Relaxed structures from a DFT study of a Ga vacancy near the interface of Al2SiO5 on GaN(0001)

They can include metastable forms and reference structures, such as a clean host or a free molecule. Learned potentials proposed many of the starting structures, and made any amorphous part.

A periodic cell (Al30Ga74H4N75O76Si15, charge +1), relaxed in r2SCAN:
274
Lattice="11.4785 0 0 -0.4415 11.47 0 0.5053 -0.5656 23.5528" pbc="T T T"
N 3.559 0.914 0.038
N 0.423 1.652 0.076
N 2.651 3.952 0.095
N 8.021 5.555 0.129
N 10.243 7.838 0.097
N 7.198 8.572 0.092
N 0.964 10.131 0.056
N 9.337 10.848 0.12
Ga 8.425 0.719 0.52
Ga 5.358 1.482 0.506
Ga 3.597 7.517 0.531
Ga 7.535 3.735 0.582
Ga 4.461 4.503 0.585
Ga 1.37 5.289 0.625
Ga 9.827 5.998 0.641
Ga 5.824 9.812 0.595
Ga 2.79 10.543 0.593
Ga 2.205 2.175 0.686
Ga 10.648 3 0.656
Ga 6.621 6.805 0.667
Ga 0.554 8.326 0.661
Ga -0.368 11.366 0.731
Ga 8.89 9.059 0.772
N 8.442 0.69 2.509
N 5.38 1.427 2.496
N 3.566 7.539 2.543
N 2.255 2.161 2.614
N 10.651 2.972 2.608
N 7.565 3.774 2.576
N 4.451 4.473 2.567
N 1.369 5.282 2.581
N 9.751 6.042 2.625
N 0.526 8.33 2.594
N 5.842 9.836 2.59
N 2.742 10.6 2.562
N 6.598 6.776 2.656
N 8.883 9.072 2.705
N -0.382 11.358 2.651
Ga 6.695 0.162 3.187
Ga 3.622 0.909 3.194
Ga 8.872 2.478 3.194
Ga 5.796 3.22 3.162
Ga 2.683 3.969 3.182
Ga 11.087 4.761 3.221
Ga 1.829 7.046 3.226
Ga 4.055 9.312 3.173
Ga 0.985 10.109 3.238
Ga 9.314 10.887 3.242
Ga 0.49 1.686 3.253
Ga 7.961 5.576 3.251
Ga 4.826 6.245 3.261
Ga 10.256 7.817 3.254
Ga 7.112 8.507 3.283
N 5.798 3.282 5.12
N 2.688 3.966 5.137
N 4.095 9.258 5.135
N 6.722 0.118 5.152
N 3.637 0.909 5.154
N 0.509 1.694 5.201
N 8.866 2.531 5.155
N 11.079 4.772 5.168
N 1.85 7.039 5.167
N 10.324 7.857 5.194
N 1.005 10.128 5.186
N 9.338 10.884 5.19
N 7.933 5.815 5.317
N 7.226 8.3 5.332
Ga 4.448 4.611 5.678
Ga 3.685 7.421 5.703
Ga 11.575 -0.094 5.838
Ga 8.469 0.71 5.806
Ga 5.389 1.455 5.774
Ga 2.302 2.188 5.809
Ga 10.662 2.985 5.8
Ga 7.529 3.823 5.797
Ga 1.394 5.258 5.783
Ga 9.842 6.11 5.824
Ga 0.604 8.354 5.84
Ga 8.991 9.08 5.842
Ga 5.828 9.772 5.813
Ga 2.782 10.585 5.815
N 6.902 6.869 5.851
N 6.871 6.847 7.41
N 4.539 4.538 7.645
N 8.524 0.702 7.748
N 5.408 1.474 7.712
N 10.717 2.986 7.743
N 7.623 3.76 7.722
N 1.466 5.274 7.725
N 9.909 6.064 7.745
N 3.705 7.547 7.663
N 5.862 9.869 7.736
N 11.604 -0.086 7.8
N 2.335 2.208 7.774
N 0.628 8.368 7.787
N 9.011 9.121 7.773
N 2.788 10.612 7.773
Ga 6.742 0.21 8.335
Ga 5.837 3.265 8.335
Ga 8.129 5.551 8.254
Ga 5.015 6.291 8.284
Ga 7.228 8.61 8.294
Ga 3.669 0.923 8.404
Ga 0.551 1.708 8.398
Ga 8.959 2.487 8.38
Ga 2.79 4.016 8.364
Ga 11.198 4.758 8.372
Ga 1.943 7.049 8.365
Ga 10.344 7.845 8.398
Ga 4.101 9.314 8.399
Ga 9.391 10.898 8.444
Ga 1.031 10.15 8.48
N 8.099 5.572 10.178
N 7.172 8.559 10.221
N 6.738 0.234 10.251
N 8.97 2.503 10.334
N 5.837 3.277 10.278
N 2.779 4.016 10.334
N 11.199 4.76 10.311
N 5 6.269 10.257
N 1.941 7.053 10.295
N 10.353 7.828 10.325
N 4.099 9.296 10.349
N 3.668 0.918 10.37
N 0.529 1.701 10.357
N 9.336 10.866 10.418
N 1.016 10.18 10.491
Ga 7.619 3.814 10.828
Ga 9.861 6.049 10.845
Ga 5.433 1.476 10.923
Ga 2.319 2.215 10.875
Ga 6.753 6.791 10.863
Ga 0.638 8.327 10.946
Ga 5.877 9.881 10.852
Ga 8.461 0.723 10.968
Ga 10.724 3.013 10.986
Ga 4.535 4.526 11.016
Ga 1.468 5.304 10.955
Ga 8.927 9.021 10.991
Ga 11.519 -0.056 11.061
Ga 3.688 7.515 11.068
Ga 2.855 10.594 11.115
H 8.911 8.609 12.46
O 6.855 6.416 12.643
O 6.076 10.322 12.562
O 2.263 2.102 12.735
O 7.59 3.849 12.677
O 9.807 5.677 12.683
O 1.041 8.184 12.749
O 8.374 1.1 12.829
O 5.489 1.825 12.779
O 1.204 5.465 12.848
O 3.616 7.037 12.838
O 11.117 0.386 12.904
O 11.126 3.168 12.884
O 4.194 4.173 12.887
O 3.35 10.433 12.878
Al 7.14 2.28 13.402
Al 0.647 1.791 13.517
Al 11.157 4.846 13.488
Al 8.209 5.44 13.498
Al 3.897 2.246 13.584
Al 2.186 6.672 13.762
Al 9.532 0.198 13.886
O 8.172 10.107 14.005
Si 6.482 10.085 14.069
Si 0.589 8.828 14.171
Al 6.366 7.057 14.253
Si 4.302 4.775 14.426
O 10.519 8.876 14.413
O 1.359 10.219 14.428
Si 2.902 10.802 14.371
O 3.498 0.902 14.631
O 8.143 7.045 14.59
O 5.956 8.662 14.6
O 5.591 5.605 14.82
Al 8.865 8.639 14.831
O 8.783 4.486 14.866
O 6.488 -0.271 15.123
O 7.145 2.42 15.075
O 4.116 3.259 15.111
O 2.973 5.521 15.08
O 1.191 7.551 15.068
O 0.825 1.744 15.186
O 11.203 5.273 15.26
O 9.752 0.776 15.463
O 3.576 10.284 15.835
Si 9.776 4.773 16.034
Al 0.116 6.777 16.416
O 8.649 9.238 16.403
Al 5.644 -0.383 16.629
Al 1.095 0.884 16.597
Si 6.712 2.448 16.572
Al 3.7 2.391 16.719
O 5.349 1.52 16.822
O 10.11 3.402 16.89
O 0.786 10.627 16.88
Al 9.514 1.361 17.019
O 1.732 3.55 17.001
Al 2.771 5.048 16.958
O 9.697 6.132 16.958
O 6.631 3.895 17.23
O 2.731 1.01 17.297
O 1.465 6.203 17.412
O 11.172 8.191 17.353
Al 2.678 10.658 17.384
O 7.798 1.61 17.532
O 4.022 3.888 17.713
O 3.889 6.617 17.697
O 6.706 6.788 17.735
O 6.547 10.132 17.739
Al 11.7 3.28 17.765
Si 8.162 9.703 17.816
O 11.313 1.415 17.906
Si 0.406 9.452 17.954
O 9.382 -0.278 18.223
Al 8.428 6.743 18.222
O 2.037 9.074 18.182
O 4.235 10.816 18.203
Al 2.41 7.34 18.445
Si 5.316 6.902 18.524
Al 5.563 4.082 18.588
O 8.453 8.452 18.814
Al 5.456 10.064 19.211
O 11.255 10.199 19.207
Al 10.752 0.148 19.263
O 11.297 4.103 19.252
O 8.803 5.32 19.278
O 4.97 8.307 19.287
Al 7.52 1.712 19.389
O 9.131 2.548 19.489
O 6.177 2.804 19.642
O 5.374 5.582 19.553
Si 9.716 4.097 19.701
O 7.108 0.049 19.966
O 2.038 6.968 20.046
O 10.647 0.894 20.921
O 5.327 10.024 21.09
O 1.717 -0.375 21.32
O 1.378 2.559 21.323
O 10.055 3.826 21.336
O 2.292 4.72 21.307
O 9.352 7.275 21.332
O 7.618 1.944 21.366
O 4.581 2.612 21.431
O 6.322 7.482 21.373
O 2.899 9.034 21.386
O 8.017 9.824 21.387
Si 6.212 2.922 21.518
O 6.674 4.464 21.515
Al 5.636 5.858 21.5
O 0.267 6.032 21.493
Si 2.378 6.35 21.489
O 4.018 6.671 21.508
Al 4.585 8.43 21.529
O 0.189 8.648 21.481
Si 6.738 10.784 21.495
Al 9.392 2.138 21.552
Al 0.416 4.228 21.55
Al 7.898 8.109 21.736
Al 0.793 0.983 21.772
Al 3.013 3.199 21.796
Si 1.487 9.587 21.829
Si 10.839 7.31 21.885
H 4.021 0.347 22.57
H 8.481 5.009 22.66
H 9.839 10.191 22.654
N 7.151 -0.362 23.281
N 6.283 2.684 23.449
N 2.279 6.514 23.377
N 9.422 1.929 23.458
N 11.641 4.168 23.524
N 5.428 5.696 23.537
N 4.607 8.725 23.517

A periodic cell (Al30Ga74H4N75O76Si15, charge +1), relaxed in r2SCAN:
274
Lattice="11.4785 0 0 -0.4415 11.47 0 0.5053 -0.5656 23.5528" pbc="T T T"
N 3.615 0.946 0.041
N 5.026 6.314 0.025
N 1.027 10.156 0.049
N 0.503 1.689 0.064
N 2.744 3.994 0.117
N 8.098 5.59 0.109
N 10.315 7.873 0.079
N 7.272 8.636 0.053
N 9.415 10.899 0.08
Ga 8.488 0.756 0.484
Ga 5.412 1.521 0.499
Ga 10.714 3.025 0.647
Ga 7.601 3.762 0.557
Ga 4.552 4.556 0.621
Ga 1.451 5.317 0.648
Ga 9.907 6.028 0.621
Ga 3.682 7.55 0.564
Ga 5.888 9.86 0.57
Ga 2.849 10.575 0.593
Ga 2.276 2.218 0.699
Ga 6.741 6.878 0.677
Ga 0.62 8.353 0.665
Ga 8.966 9.11 0.728
Ga -0.296 11.405 0.714
N 8.501 0.717 2.468
N 5.417 1.476 2.484
N 7.619 3.769 2.522
N 5.885 9.909 2.549
N 2.33 2.223 2.628
N 10.718 3 2.595
N 4.562 4.567 2.633
N 1.461 5.311 2.602
N 9.858 6.058 2.573
N 3.682 7.56 2.606
N 0.605 8.345 2.603
N 2.792 10.631 2.563
N -0.303 11.403 2.634
N 6.793 6.893 2.672
N 8.987 9.135 2.651
Ga 6.746 0.228 3.154
Ga 3.671 0.942 3.196
Ga 0.559 1.726 3.248
Ga 8.935 2.496 3.168
Ga 5.866 3.249 3.175
Ga 2.788 4.026 3.213
Ga 11.168 4.785 3.22
Ga 8.083 5.548 3.236
Ga 5.058 6.342 3.241
Ga 1.922 7.072 3.242
Ga 10.306 7.828 3.218
Ga 4.117 9.361 3.174
Ga 1.035 10.131 3.234
Ga 9.389 10.942 3.208
Ga 7.213 8.678 3.314
N 6.742 0.2 5.115
N 8.943 2.451 5.123
N 5.84 3.22 5.138
N 8.116 5.441 5.132
N 4.143 9.336 5.144
N 3.644 0.927 5.157
N 0.557 1.702 5.196
N 2.782 4.009 5.177
N 11.174 4.769 5.167
N 1.909 7.06 5.196
N 10.247 7.841 5.165
N 1.021 10.116 5.185
N 9.391 10.907 5.153
N 5.185 6.31 5.443
Ga 7.612 3.731 5.746
Ga 8.854 9.116 5.696
Ga 5.952 9.836 5.692
Ga 11.595 -0.091 5.821
Ga 8.504 0.696 5.776
Ga 5.402 1.436 5.78
Ga 2.321 2.205 5.816
Ga 10.693 2.984 5.775
Ga 1.443 5.266 5.81
Ga 9.797 6.036 5.75
Ga 0.544 8.349 5.82
Ga 2.788 10.619 5.818
Ga 4.531 4.435 5.861
Ga 3.623 7.629 5.862
N 6.335 6.796 6.029
N 6.465 6.697 7.415
N 8.477 0.665 7.726
N 5.359 1.421 7.725
N 10.669 2.957 7.73
N 7.556 3.694 7.707
N 9.789 6.028 7.7
N 8.874 9.055 7.666
N 5.81 9.827 7.663
N 11.54 -0.128 7.786
N 2.271 2.163 7.785
N 4.439 4.423 7.78
N 1.403 5.252 7.754
N 3.586 7.546 7.771
N 0.53 8.342 7.77
N 2.733 10.589 7.78
Ga 8.03 5.473 8.22
Ga 6.701 0.16 8.316
Ga 10.232 7.811 8.329
Ga 7.116 8.555 8.259
Ga 3.616 0.894 8.419
Ga 0.485 1.666 8.393
Ga 8.915 2.446 8.368
Ga 5.795 3.191 8.388
Ga 2.681 3.951 8.426
Ga 11.114 4.736 8.352
Ga 4.803 6.196 8.413
Ga 1.822 7.036 8.406
Ga 4.051 9.312 8.42
Ga 9.317 10.837 8.395
Ga 0.969 10.118 8.472
N 8.006 5.535 10.148
N 6.677 0.184 10.24
N 7.087 8.501 10.184
N 8.91 2.465 10.325
N 5.778 3.225 10.322
N 11.12 4.733 10.298
N 4.887 6.22 10.343
N 1.849 7.027 10.327
N 10.261 7.799 10.27
N 3.606 0.884 10.387
N 0.461 1.664 10.355
N 2.689 3.974 10.383
N 4.037 9.269 10.365
N 9.268 10.818 10.377
N 0.948 10.146 10.484
Ga 7.56 3.773 10.833
Ga 9.778 6.022 10.813
Ga 5.374 1.421 10.946
Ga 2.246 2.167 10.899
Ga 6.665 6.744 10.863
Ga 0.535 8.301 10.943
Ga 5.815 9.838 10.853
Ga 11.446 -0.094 11.045
Ga 8.401 0.681 10.951
Ga 10.66 2.982 10.981
Ga 1.382 5.274 10.977
Ga 8.847 8.98 10.957
Ga 4.455 4.463 11.056
Ga 3.591 7.498 11.11
Ga 2.785 10.56 11.127
H 8.831 8.6 12.434
O 6.812 6.402 12.644
O 6.047 10.26 12.56
O 7.541 3.822 12.681
O 9.75 5.664 12.657
O 0.938 8.162 12.74
O 8.312 1.058 12.817
O 5.433 1.785 12.8
O 2.2 2.062 12.754
O 11.052 0.352 12.893
O 11.064 3.14 12.879
O 4.131 4.129 12.917
O 1.141 5.432 12.87
O 3.542 7.036 12.879
O 3.311 10.392 12.882
Al 7.089 2.248 13.407
Al 0.579 1.76 13.521
Al 11.081 4.819 13.492
Al 8.163 5.42 13.491
Al 3.838 2.21 13.61
Al 2.133 6.62 13.798
Al 9.473 0.162 13.879
O 8.123 10.067 14.021
Si 6.434 10.049 14.076
Si 0.532 8.8 14.171
Al 6.321 7.03 14.262
Si 4.267 4.735 14.45
O 10.467 8.85 14.435
O 1.314 10.185 14.424
Si 2.86 10.761 14.376
O 3.436 0.86 14.635
O 8.096 7.013 14.597
O 5.909 8.632 14.625
O 8.799 4.463 14.831
O 5.562 5.566 14.818
Al 8.818 8.606 14.854
O 6.439 -0.287 15.11
O 7.113 2.411 15.077
O 4.078 3.225 15.139
O 2.949 5.498 15.104
O 1.146 7.529 15.074
O 0.762 1.722 15.194
O 11.197 5.246 15.268
O 9.699 0.75 15.449
O 3.544 10.254 15.839
Si 9.763 4.752 16.025
Al 0.1 6.752 16.44
O 8.632 9.202 16.429
Al 5.615 -0.376 16.631
Al 1.077 0.829 16.577
Si 6.683 2.447 16.577
O 5.319 1.523 16.838
Al 3.637 2.409 16.774
O 10.102 3.365 16.85
O 9.681 6.113 16.945
O 0.766 10.58 16.873
Al 9.501 1.365 16.999
O 1.784 3.511 16.976
Al 2.785 5.05 16.98
O 6.617 3.904 17.217
O 2.701 0.98 17.304
O 1.47 6.189 17.427
O 11.158 8.153 17.4
Al 2.662 10.634 17.392
O 7.792 1.626 17.531
Al 0.237 3.247 17.695
O 3.902 6.624 17.698
O 6.715 6.794 17.728
O 6.542 10.148 17.742
O 4.023 3.9 17.757
Si 8.152 9.707 17.832
O 11.312 1.396 17.879
Si 0.392 9.428 17.972
O 9.381 -0.276 18.221
Al 8.434 6.751 18.229
O 2.026 9.06 18.199
O 4.221 10.808 18.204
Si 5.331 6.916 18.529
Al 2.422 7.333 18.456
Al 5.58 4.104 18.599
O 8.437 8.459 18.841
O 11.322 4.127 19.14
Al 5.458 10.082 19.213
O 11.251 10.199 19.214
Al 10.759 0.156 19.254
O 8.835 5.335 19.284
O 4.988 8.321 19.291
Al 7.55 1.746 19.387
O 9.17 2.568 19.478
O 6.216 2.842 19.649
O 5.401 5.605 19.563
Si 9.777 4.118 19.669
O 7.113 0.091 19.956
O 2.114 6.97 20.067
O 10.707 0.919 20.903
O 5.375 10.043 21.088
O 1.776 -0.354 21.306
O 1.447 2.591 21.324
O 10.156 3.843 21.296
O 2.363 4.743 21.338
O 9.422 7.318 21.313
O 7.673 1.975 21.361
O 4.636 2.609 21.437
O 6.388 7.516 21.359
O 2.961 9.052 21.382
O 8.07 9.882 21.352
Al 9.455 2.168 21.526
Si 6.261 2.947 21.527
O 6.721 4.49 21.521
Al 5.709 5.894 21.516
O 0.325 6.048 21.492
Si 2.458 6.371 21.516
O 4.092 6.691 21.54
Al 4.644 8.451 21.536
O 0.264 8.668 21.46
Si 6.779 10.826 21.477
Al 0.493 4.253 21.592
Al 7.965 8.162 21.695
Al 0.858 1.01 21.756
Al 3.084 3.221 21.816
Si 1.552 9.61 21.822
Si 10.907 7.337 21.871
H 4.067 0.384 22.572
H 8.545 5.053 22.642
H 9.927 10.248 22.614
N 7.204 -0.319 23.259
N 9.495 1.965 23.427
N 6.34 2.721 23.445
N 2.357 6.542 23.402
N 11.726 4.193 23.53
N 4.665 8.754 23.522

A periodic cell (Al30Ga74H4N75O76Si15, charge +1), relaxed in r2SCAN:
274
Lattice="11.4785 0 0 -0.4415 11.47 0 0.5053 -0.5656 23.5528" pbc="T T T"
N 3.596 0.921 0.031
N 7.25 8.604 0.038
N 1.006 10.134 0.04
N 0.477 1.663 0.062
N 2.706 3.962 0.086
N 8.086 5.551 0.072
N 10.297 7.847 0.057
N 9.392 10.872 0.076
Ga 8.467 0.724 0.494
Ga 5.393 1.489 0.493
Ga 7.578 3.73 0.538
Ga 3.651 7.531 0.53
Ga 10.694 3.004 0.644
Ga 4.519 4.512 0.574
Ga 1.428 5.294 0.629
Ga 9.889 6.006 0.598
Ga 6.711 6.827 0.615
Ga 5.861 9.83 0.555
Ga 2.829 10.551 0.587
Ga 2.253 2.191 0.687
Ga 0.599 8.33 0.654
Ga 8.95 9.079 0.714
Ga -0.32 11.377 0.715
N 8.478 0.685 2.482
N 5.404 1.437 2.479
N 7.601 3.734 2.505
N 4.522 4.494 2.548
N 3.634 7.56 2.534
N 5.856 9.874 2.525
N 2.301 2.192 2.616
N 10.696 2.982 2.595
N 1.439 5.295 2.586
N 9.843 6.044 2.556
N 6.741 6.805 2.581
N 0.581 8.331 2.591
N 8.964 9.096 2.631
N 2.768 10.615 2.555
N -0.336 11.377 2.636
Ga 6.724 0.178 3.167
Ga 3.651 0.922 3.195
Ga 0.535 1.701 3.246
Ga 8.915 2.469 3.169
Ga 5.841 3.221 3.155
Ga 2.763 3.997 3.195
Ga 11.15 4.77 3.211
Ga 8.062 5.52 3.186
Ga 4.974 6.284 3.186
Ga 1.904 7.06 3.236
Ga 10.29 7.816 3.223
Ga 7.171 8.582 3.223
Ga 4.091 9.338 3.177
Ga 1.014 10.115 3.235
Ga 9.358 10.894 3.221
N 6.717 0.191 5.134
N 8.926 2.454 5.131
N 5.83 3.219 5.121
N 8.198 5.388 5.08
N 4.787 6.236 5.088
N 7.213 8.777 5.115
N 4.071 9.356 5.146
N 3.629 0.929 5.157
N 0.538 1.703 5.196
N 2.734 3.979 5.158
N 11.162 4.763 5.162
N 1.874 7.07 5.186
N 10.288 7.838 5.178
N 0.994 10.127 5.188
N 9.381 10.912 5.172
Ga 11.586 -0.083 5.835
Ga 8.476 0.681 5.797
Ga 5.38 1.454 5.786
Ga 2.311 2.203 5.819
Ga 10.685 2.984 5.788
Ga 7.58 3.74 5.775
Ga 4.52 4.506 5.789
Ga 1.449 5.281 5.804
Ga 9.822 6.058 5.786
Ga 3.67 7.582 5.816
Ga 0.565 8.355 5.839
Ga 8.938 9.098 5.802
Ga 5.819 9.855 5.801
Ga 2.758 10.621 5.825
N 8.492 0.69 7.745
N 5.373 1.468 7.731
N 10.692 2.982 7.738
N 7.592 3.73 7.722
N 4.493 4.507 7.734
N 1.435 5.277 7.748
N 9.834 6.048 7.727
N 5.81 9.886 7.75
N 11.569 -0.09 7.799
N 2.301 2.203 7.786
N 3.631 7.572 7.753
N 0.562 8.363 7.793
N 8.937 9.105 7.755
N 2.743 10.618 7.79
N 6.684 6.814 7.912
Ga 6.71 0.209 8.35
Ga 8.049 5.532 8.28
Ga 7.149 8.605 8.316
Ga 3.635 0.923 8.421
Ga 0.519 1.703 8.4
Ga 8.934 2.477 8.377
Ga 5.815 3.251 8.374
Ga 2.744 4.001 8.404
Ga 11.151 4.761 8.364
Ga 4.915 6.279 8.404
Ga 1.881 7.058 8.401
Ga 10.271 7.83 8.373
Ga 4.059 9.331 8.438
Ga 9.352 10.881 8.423
Ga 0.989 10.144 8.484
N 8.074 5.541 10.229
N 6.704 0.228 10.272
N 8.943 2.488 10.336
N 5.806 3.264 10.317
N 11.163 4.755 10.313
N 1.888 7.051 10.332
N 10.3 7.82 10.323
N 7.134 8.57 10.292
N 3.631 0.913 10.39
N 0.495 1.693 10.362
N 2.732 4.001 10.37
N 4.917 6.252 10.375
N 4.057 9.297 10.387
N 9.305 10.858 10.406
N 0.974 10.172 10.498
Ga 5.395 1.467 10.947
Ga 2.279 2.203 10.897
Ga 7.591 3.789 10.854
Ga 9.827 6.034 10.861
Ga 6.707 6.766 10.874
Ga 5.824 9.889 10.889
Ga 8.432 0.715 10.967
Ga 10.692 3.006 10.987
Ga 1.427 5.297 10.974
Ga 0.586 8.324 10.958
Ga 8.9 9.028 10.969
Ga 11.484 -0.061 11.058
Ga 4.488 4.5 11.062
Ga 3.627 7.524 11.129
Ga 2.808 10.593 11.132
H 8.889 8.646 12.463
O 6.014 10.327 12.602
O 7.566 3.828 12.701
O 9.788 5.677 12.703
O 6.842 6.413 12.666
O 8.34 1.075 12.835
O 5.45 1.809 12.805
O 2.225 2.084 12.756
O 0.979 8.175 12.759
O 11.081 0.37 12.906
O 11.093 3.155 12.889
O 4.15 4.151 12.924
O 1.181 5.449 12.873
O 3.573 7.069 12.903
O 3.313 10.423 12.892
Al 7.107 2.258 13.415
Al 0.608 1.776 13.525
Al 11.132 4.829 13.501
Al 8.185 5.425 13.509
Al 3.859 2.232 13.613
Al 2.153 6.648 13.805
Al 9.501 0.176 13.886
O 8.138 10.07 14
Si 6.446 10.065 14.097
Si 0.55 8.815 14.182
Al 6.342 7.038 14.276
O 10.48 8.876 14.42
O 1.327 10.203 14.44
Si 2.87 10.786 14.386
Si 4.278 4.754 14.457
O 3.452 0.885 14.648
O 8.119 7.03 14.617
O 5.928 8.642 14.628
O 5.57 5.584 14.838
O 8.768 4.472 14.871
Al 8.838 8.618 14.862
O 7.117 2.403 15.083
O 4.089 3.243 15.145
O 2.955 5.511 15.11
O 1.147 7.538 15.086
O 6.479 -0.283 15.151
O 0.776 1.728 15.198
O 11.199 5.241 15.276
O 9.718 0.742 15.466
O 3.556 10.271 15.845
Si 9.764 4.75 16.037
Al 0.1 6.749 16.445
O 8.639 9.248 16.419
Al 5.618 -0.373 16.649
Al 1.073 0.831 16.582
Si 6.681 2.442 16.579
O 5.315 1.521 16.841
Al 3.636 2.403 16.765
O 10.107 3.364 16.863
O 0.765 10.582 16.876
Al 9.5 1.369 17.011
O 1.777 3.513 16.979
Al 2.784 5.047 16.979
O 9.694 6.111 16.96
O 6.616 3.897 17.221
O 2.698 0.981 17.309
O 1.467 6.185 17.43
O 11.154 8.157 17.391
Al 2.661 10.638 17.397
O 7.783 1.609 17.526
Al 0.24 3.244 17.713
O 3.897 6.616 17.694
O 6.713 6.789 17.729
O 4.016 3.891 17.756
Si 8.151 9.709 17.835
O 6.537 10.133 17.751
O 11.314 1.392 17.887
Si 0.391 9.426 17.97
O 9.37 -0.275 18.236
Al 8.432 6.736 18.231
O 2.026 9.058 18.195
O 4.217 10.807 18.214
Si 5.326 6.905 18.523
Al 2.419 7.332 18.451
Al 5.573 4.085 18.597
O 8.446 8.448 18.823
O 11.319 4.109 19.17
Al 5.45 10.069 19.217
O 11.245 10.192 19.212
Al 10.755 0.149 19.257
O 8.822 5.31 19.277
O 4.972 8.307 19.287
Al 7.547 1.721 19.382
O 9.168 2.542 19.454
O 6.208 2.815 19.639
O 5.393 5.589 19.552
Si 9.76 4.091 19.668
O 7.099 0.072 19.956
O 2.084 6.963 20.056
O 10.689 0.897 20.908
O 5.362 10.022 21.085
O 1.758 -0.372 21.301
O 7.669 1.958 21.345
O 1.423 2.563 21.305
O 10.124 3.814 21.296
O 2.341 4.72 21.306
O 9.403 7.297 21.293
O 6.37 7.49 21.342
O 8.055 9.857 21.343
O 4.616 2.597 21.415
O 0.246 8.646 21.447
O 2.943 9.042 21.365
Al 9.442 2.138 21.533
Si 6.246 2.922 21.507
O 6.704 4.467 21.503
Al 5.684 5.868 21.489
O 0.299 6.021 21.47
Si 2.431 6.347 21.496
O 4.066 6.672 21.51
Al 4.622 8.43 21.513
Si 6.767 10.802 21.475
Al 0.47 4.227 21.559
Al 7.946 8.137 21.684
Al 0.839 0.986 21.757
Al 3.058 3.196 21.788
Si 1.533 9.591 21.813
Si 10.889 7.314 21.851
H 4.05 0.357 22.563
H 8.551 5 22.604
H 9.903 10.23 22.61
N 7.189 -0.346 23.255
N 9.476 1.931 23.431
N 6.322 2.686 23.416
N 2.327 6.517 23.374
N 11.705 4.166 23.51
N 5.49 5.713 23.533
N 4.641 8.734 23.493
